[Boltzmann equation in r²SCAN, with Nb's mass set to 50.9] ordered CeTa1.5Nb1.5S6 (space group R32, rhombohedral), temperature: 300, mass of: Nb, mass: 50.9 (remark: without scattering by spins): orientation-averaged phonon thermal conductivity at 300 K from the Boltzmann transport equation using r²SCAN and a modified mass for one element = 10.55 W/(m·K), lattice thermal conductivity along the most conductive direction at 300 K (BTE, r2SCAN, atomic mass of one element changed) = 14.02 W/(m·K), smallest principal component of the lattice thermal conductivity tensor at 300 K from the Boltzmann transport equation with r²SCAN and a modified mass for one element = 3.61 W/(m·K), lattice thermal conductivity anisotropy κ_max/κ_min at 300 K with one element's mass changed (BTE, r2SCAN) = 3.88, orientationally averaged lattice thermal conductivity κl at 300 K with monoisotopic elements and mass substitution on one species (Peierls–Boltzmann equation, r2SCAN) = 10.76 W/(m·K), κL along a at 300 K (BTE, r2SCAN, one element's mass modified) = 14.02 W/(m·K)
[Boltzmann equation in r²SCAN, with Y's mass set to 45] YSc3O6 (space group Ia-3, cubic), temperature: 300, mass of: Y, mass: 45.0: orientation-averaged phonon thermal conductivity at 300 K from the Boltzmann transport equation using r²SCAN and a modified mass for one element = 9.80 W/(m·K), lattice thermal conductivity along the most conductive direction at 300 K (BTE, r2SCAN, atomic mass of one element changed) = 9.80 W/(m·K), smallest principal component of the lattice thermal conductivity tensor at 300 K from the Boltzmann transport equation with r²SCAN and a modified mass for one element = 9.80 W/(m·K), lattice thermal conductivity anisotropy κ_max/κ_min at 300 K with one element's mass changed (BTE, r2SCAN) = 1.00, orientationally averaged lattice thermal conductivity κl at 300 K with monoisotopic elements and mass substitution on one species (Peierls–Boltzmann equation, r2SCAN) = 9.83 W/(m·K), average phonon linewidth-to-frequency ratio at 300 K from the r2SCAN Boltzmann transport equation with the mass of one element modified = 1.50 %
[Boltzmann equation in r²SCAN+rVV10, with Sn's mass set to 195.1] praseodymium stannate pyrochlore, temperature: 300, mass of: Sn, mass: 195.1: orientation-averaged phonon thermal conductivity at 300 K from the Boltzmann transport equation using r²SCAN and a modified mass for one element = 7.43 W/(m·K), lattice thermal conductivity along the most conductive direction at 300 K (BTE, r2SCAN, atomic mass of one element changed) = 7.43 W/(m·K), smallest principal component of the lattice thermal conductivity tensor at 300 K from the Boltzmann transport equation with r²SCAN and a modified mass for one element = 7.43 W/(m·K), lattice thermal conductivity anisotropy κ_max/κ_min at 300 K with one element's mass changed (BTE, r2SCAN) = 1.00, orientationally averaged lattice thermal conductivity κl at 300 K with monoisotopic elements and mass substitution on one species (Peierls–Boltzmann equation, r2SCAN) = 7.49 W/(m·K), average phonon linewidth-to-frequency ratio at 300 K from the r2SCAN Boltzmann transport equation with the mass of one element modified = 2.40 %
[Boltzmann equation in r²SCAN, with As's mass set to 12] BC2As (space group I-42d, tetragonal), temperature: 300, grain: 20, mass of: As, mass: 12.0: orientation-averaged phonon thermal conductivity at 300 K from the Boltzmann transport equation using r²SCAN and a modified mass for one element = 383.51 W/(m·K), lattice thermal conductivity along the most conductive direction at 300 K (BTE, r2SCAN, atomic mass of one element changed) = 388.00 W/(m·K), smallest principal component of the lattice thermal conductivity tensor at 300 K from the Boltzmann transport equation with r²SCAN and a modified mass for one element = 374.53 W/(m·K), lattice thermal conductivity anisotropy κ_max/κ_min at 300 K with one element's mass changed (BTE, r2SCAN) = 1.04, orientationally averaged lattice thermal conductivity κl at 300 K with monoisotopic elements and mass substitution on one species (Peierls–Boltzmann equation, r2SCAN) = 466.21 W/(m·K), average phonon linewidth-to-frequency ratio at 300 K from the r2SCAN Boltzmann transport equation with the mass of one element modified = 0.10 %
[Boltzmann equation in r²SCAN, with Be's mass set to 72.6] BeGeN2 (space group Pna21), temperature: 300, mass of: Be, mass: 72.6: orientation-averaged phonon thermal conductivity at 300 K from the Boltzmann transport equation using r²SCAN and a modified mass for one element = 55.43 W/(m·K), lattice thermal conductivity along the most conductive direction at 300 K (BTE, r2SCAN, atomic mass of one element changed) = 56.42 W/(m·K), smallest principal component of the lattice thermal conductivity tensor at 300 K from the Boltzmann transport equation with r²SCAN and a modified mass for one element = 53.51 W/(m·K), lattice thermal conductivity anisotropy κ_max/κ_min at 300 K with one element's mass changed (BTE, r2SCAN) = 1.05, orientationally averaged lattice thermal conductivity κl at 300 K with monoisotopic elements and mass substitution on one species (Peierls–Boltzmann equation, r2SCAN) = 57.77 W/(m·K), average phonon linewidth-to-frequency ratio at 300 K from the r2SCAN Boltzmann transport equation with the mass of one element modified = 0.51 %